## C [Fd-3m], S on C's site at the 30° Shockley partial, Burgers vector 1/6⟨112⟩, line along ⟨110⟩, glide plane (111), core structure: glide set, with its core atoms paired along the line, one defect per 10.1 Å of line
HSE06 on r²SCAN geometries results
remark: not checked against measurements
Fermi level above the bulk VBM at which the defect in the bulk changes between charge states +1 and 0: 3.65 eV
Fermi level above the bulk VBM at which the defect in the bulk changes between charge states 0 and -1: 5.23 eV

## reaction Zr(C2H5)Cp2Cl* + H* → ZrCp2Cl* + C2H6* on Al-terminated D023-ZrAl3(110)
harmonic transition-state theory on RPBE//rev-vdW-DF2 results
common logarithm of the rate constant of the back reaction in s⁻¹ per site, at 300 °C and unit coverages: -5.7

## amorphous In-Ga-Zn-O (In:Ga:Zn = 1:3:6), O atom (bonded to 2 In and 1 Zn; to 2 In, 1 Ga and 1 Zn without the defect; 2.80 Å from the defect) at an O vacancy (charge +2; the missing O was bonded to 3 In and 1 Zn; nearest metals Zn at 2.4 Å, In at 2.4 Å, In at 2.5 Å, In at 2.7 Å and In at 2.9 Å)
r2SCAN results
remark: not checked against measurements; a learned potential made the glass; includes a lasting rearrangement of the glass; without the cell's charged background, about 0.2 eV higher per unit of positive charge; with the core hole its sign may differ
initial-state chemical shift of the O 1s binding energy from its mean in the defect-free film: -0.25 eV
O 1s BE shift (initial state only, same atom, defective minus pristine): -0.20 eV

## antipolar orthorhombic (Pbca) ZrO2 with N on 3.12% of the anion sites and Cl on 3.12% of the anion sites, stress-free, Zr32O60N2Cl2 cell
r²SCAN+rVV10 results
Zr effective coordination number: 6.7
mean Zr bond length: 2.156 Å
O effective coordination number: 3.4
mean O bond length: 2.154 Å
N effective coordination number: 3.9
mean N bond length: 2.119 Å

## lone Mn adatom at a square-microfaceted A step on Hf(0001)
transition-state theory on PBEsol results
remark: the same calculation in r2SCAN+rVV10 missed its lab check on barriers; functionals disagree on its spin; the prefactor is assumed, and may be tenfold off
push-out rate per path for descending the step at 25 °C: 460000 s⁻¹
push-out rate per path for descending the step at 100 °C: 9.4e+06 s⁻¹
push-out rate per path for descending the step at 250 °C: 3e+08 s⁻¹
push-out rate per path for descending the step at 400 °C: 2e+09 s⁻¹

## aqueous conversion of [Cu(H2PO4)3(H2O)2]⁻ (square pyramidal, doublet, ligand bound by 3 phosphoryl O, protonated at phosphoryl O ×6) to [Cu(H2PO4)3(H2O)3]⁻ (octahedral, doublet, ligand bound by 2 phosphoryl O and 1 phosphoryl OH, protonated at coordinated phosphoryl O and phosphoryl O ×5), balanced by liquid water; ligand, in any protonation state: phosphate
ωB97M-V/SMD//B3LYP-D4 with no outer waters results
remark: not checked against measurements
standard Gibbs energy change at 25 °C: 34.2 kJ/mol

## gas-phase formation of SiClF3 and HCl from SiCl2F2 and HF by protonolysis
ωB97M-V//ωB97X-D3(BJ) results
molar reaction enthalpy Δ_rH at T = 298 K: -55.0 kJ/mol
molar Gibbs energy change on reaction at 100 °C and a pressure of 1 bar: -54.2 kJ/mol
molar Gibbs energy change on reaction at 200 °C and a pressure of 1 bar: -53.9 kJ/mol
molar Gibbs energy change on reaction at 300 °C and a pressure of 1 bar: -53.6 kJ/mol
molar Gibbs energy change on reaction at 400 °C and a pressure of 1 bar: -53.2 kJ/mol

## wurtzite GaN [P63mc], Mn on Ga's site next to interstitial H, charge 0, spin 5/2, about C3v symmetry, nucleus: Mn with 1 H at 1.90 Å and 4 N at 2.00 to 2.46 Å, part of the defect and with the most spin
HSE06 results
remark: transition-metal guests' couplings missed their lab check; the orbital term is left out, and may be large
isotropic part of the manganese-55 hyperfine interaction: -22.0 MHz
⁵⁵Mn dipolar HFC constant (A∥ − A_iso)/2: -5.24 MHz

## As2GaIn, PKA on the In sublattice, CuAu-type ordered zincblende, As_4 first-neighbour shell, 144 atoms, T = 0 K, direction [-0.48 -0.73 1] at 14° to the closest bond, passing 0.6 Å from the As atom 2.5 Å ahead, one MD run with a 10.9 eV recoil
r²SCAN molecular dynamics results
E_kin of the PKA at 7.85 fs: 10.23 eV
E_kin of the PKA at 10.56 fs: 9.59 eV
E_kin of the PKA at 16.32 fs: 7.35 eV
E_kin of the PKA at 23.13 fs: 4.06 eV
E_kin of the PKA at 34.17 fs: 1.43 eV
E_kin of the PKA at 50.65 fs: 0.89 eV

## NV2 [#162], Li in solid solution, element-rich limits at μ_i = μ_i(pure element) or where a vacancy formation energy reaches zero, other compounds neglected
RPBE on r²SCAN geometries results
remark: not checked against measurements
equilibrium E_a for interstitial diffusion from the ground-state site, V-rich: 3.64 eV
equilibrium E_a for interstitial diffusion from the ground-state site, N-rich: 4.92 eV

## ZnSe (F-43m) with Ga on 3.12% of the Zn sites (6.9×10²⁰ cm⁻³), periodic array of neutral dopants, at the undoped r2SCAN lattice, no spin-orbit coupling
LAK on r²SCAN geometries results
remark: not checked against measurements; its carriers are neither clearly free nor bound
computed mean energy of the majority-spin Ga s level in the gap relative to the VBM: 2.27 eV
computed bottom of the Ga s in-gap level in the majority-spin channel, referenced to the valence band maximum: 2.00 eV
computed E_top of the majority-spin Ga s gap level − E_VBM: 2.34 eV
filling of the majority-spin Ga s level in the gap: 97 %
on-site Ga contribution to the majority-channel Ga s state in the forbidden gap: 36 %

## gaseous AlHFCl, name: chlorofluorohydridoaluminium
G0W0@ωB97X-D3(BJ)//ωB97X-D3(BJ) results
remark: not checked against measurements
electron binding energy of occupied level 2, numbered downward from the highest with degenerate levels taken together: 12.7 eV
electron binding energy of occupied level 3, numbered downward from the highest with degenerate levels taken together: 13.0 eV
electron binding energy of occupied level 4, numbered downward from the highest with degenerate levels taken together: 14.8 eV
electron binding energy of occupied level 5, numbered downward from the highest with degenerate levels taken together: 15.5 eV
electron binding energy of occupied level 6, numbered downward from the highest with degenerate levels taken together: 17.1 eV
electron binding energy of occupied level 7, numbered downward from the highest with degenerate levels taken together: 25.4 eV

## clean Al(111), ordered monolayer of the phosphonic acid C4H11O3P (R-PO(OH)2 → RPO3* + H2, R = butyl), 4.15 molecules/nm², 2 per cell
rev-vdW-DF2 results
remark: this kind of calculation missed its lab check; such changes were mostly too negative; a thicker slab binds a little more weakly
coating-induced work function change: -1.13 eV

## monoclinic Ga2O3, Ge–Zn defect pair (Ge_Ga–Zn_Ga), charge +1, spin 1/2, on the Ga site with 4 O at a mean 1.84 Å and the Ga site with 4 O at a mean 1.84 Å, about C1 symmetry, nucleus: Ga with 4 O at 1.81 to 1.91 Å, 1.91 Å from the atom with the most spin
PBEsol on HSE06 geometries results
C_Q(⁶⁹Ga): 24.1 MHz
local spin population from Voronoi analysis: -0.003 electrons

## Si–N scission of a water-solvated silicon nitride cluster (Si(NH2)(OH)2-N(SiH3)2) by H3PO4 in combination with the H3O⁺ cation, 1 M pre-complexed etchant, +3 explicit H2O, associative route
LC-ωPBE-D3(BJ)/SMD//B3LYP-D4 results
remark: this method missed its lab check
product-complex free energy at 25 °C, referenced to the free reactants: -30.5 kJ/mol

## HfO2 (Pca2₁) doped with Ti at 12.5% of the cation sublattice, uniform cation-plane-crossing switching path through Pbcm (oxygen crosses), (111) film, ε_biax = 0%, one quasirandom Hf28Ti4O64 cell
PBEsol results
remark: not checked against measurements
ferroelectric switching energy barrier: 136.7 meV per formula unit
energy of the switched state relative to the initial state, with the dopant sites unchanged: -0.1 meV per formula unit
spontaneous polarization P_s (half the switched charge along c): 69.1 μC/cm²

## zinc-blende CSi, Sn at the C position, 1 × 10^20 defects per cm^3, each with charge +2 and 2 unpaired electrons, no phonon scattering by free carriers
r²SCAN + T-matrix and Boltzmann transport results
remark: this method missed its lab check on dopants that give free carriers; the defect's scattering is probably a little low; leaves out scattering by the defect's spin or reorientation; may not be converged in the phonon mesh; rough, as its electronic state depends on the k-points
suppression of the phonon thermal conductivity at room temperature: 70 %
additional thermal resistivity at room temperature: 4.6 m K/kW

## HfO4Zr [#7], Ta–Y defect pair (Ta_Hf–Y_Zr), polar orthorhombic phase, Hf and Zr in alternate (001) planes, charge -1, spin 1/2, about C1 symmetry, nucleus: O with 1 Ta at 2.14 Å, 2 Zr at 2.14 to 2.28 Å and 1 Hf at 2.22 Å, 2.14 Å from the atom with the most spin
HSE06 results
¹⁷O A-tensor eigenvalue of smallest magnitude: 4.29 MHz
¹⁷O principal hyperfine coupling constant (middle by magnitude): 5.34 MHz
¹⁷O A-tensor eigenvalue of largest magnitude: -5.34 MHz
core contribution to the ¹⁷O Fermi contact term: 1.24 MHz

## non-crystalline HfO2 on top of a single WS2 monolayer, Hf atom (bonded to 6 O at 1.95 to 2.68 Å; 2.5 Å from the defect's centre; 2.5 Å into the amorphous HfO2 from the interface) at an O vacancy (charge +2; 1.1 Å into the amorphous HfO2 from the interface) in a stack
HSE06 on HSE06+D3(BJ) geometries results
remark: one small model of the interface; atoms move off their sites; the defect has rebonded away from its first site
IAO atomic charge of hafnium in the electronic ground state: 1.52 e

## hydroxylated α-cristobalite SiO2(101) (single silanols, 4.9 OH/nm²), band of the Si-O stretch of OH bonded to Si (mixed with the bend of OH bonded to Si; motion of the slab's own bonds; 10 modes per cell) at the reacting site before the step O-H* + RuCpEt(CO)2 → O-Ru(C5H5)(CO)2* + C2H6, lateral cell size 1.6 nm²
r²SCAN+rVV10 results
remark: not checked against measurements
out-of-plane IR intensity per cell: 840 km/mol

## Zr at the Ta-terminated Cu(111)/B1-TaN(111) coincidence interface, 0.72 nm² of interface per solute atom, surface cell ratio 13:9, relative rotation 13.9°, residual TaN strain -2.3% / -2.3%
r2SCAN results
remark: not checked against measurements; an idealized interface, with no sites tried inside the TaN; the partner has distorted; the conductor would break within itself first
free-surface segregation energy of a solute from a substitutional site in bulk Cu to the TaN fracture surface (negative if bound): -0.67 eV

## interstitial O in amorphous In-Ga-Zn-O with an In:Ga:Zn atomic ratio of 1:3:2, site hosting a peroxide anion at net defect charge 0, cation–O distances 1.92 Å (Ga) and 2.12 Å (Zn) for one atom, 1.89 Å (Ga) and 2.00 Å (Zn) for the other, electron chemical potential at the CBM, ½O2 reference state
DD-PBE0 results
remark: a learned potential made the glass; not checked against measurements, and a related check on crystals missed; one site in one model; includes a lasting rearrangement of the glass
energy required to form the defect in charge state -2: -2.30 eV

## amorphous In-Ga mixed oxide with a molar In-to-Ga ratio of 3:1, In atom (with a share of the trapped electrons; neighbours O at 2.07, 2.10, 2.11 and 2.54 Å; nearest metal Ga at 2.67 Å; 1.87 Å from the defect) at an O vacancy holding one H (charge -1; as H on metal; the missing O was bonded to 3 In and 1 Ga; nearest metals Ga at 1.7 Å, In at 1.9 Å, In at 2.4 Å, In at 2.5 Å and In at 3.6 Å)
r2SCAN results
remark: not checked against measurements; a learned potential made the glass; it may ionize in a larger cell; metals trap two of the electrons, and in HSE06 such forms are almost never as stable as charge +1; without the cell's charged background, about 0.2 eV higher per unit of positive charge; with the core hole its sign may differ
initial-state chemical shift of the In 1s binding energy from its mean in the defect-free film: 0.05 eV
In 1s BE shift (initial state only, same atom, defective minus pristine): 0.11 eV

## reaction Ni(iPr-dad)2* → Ni(CH3CH(CH3)NCHCHNC(CH3)CH3)(iPr-dad)* + H* on Al/Ni-terminated NiAl(110) precovered with 1.8 CH3CH(CH2)CH3 per nm², 1.64 nm² cell, iPr-dad: 1,4-diisopropyl-1,4-diazabutadiene
RPBE//rev-vdW-DF2 results
TS energy shift, covered minus clean surface, gas-referenced: 0.68 eV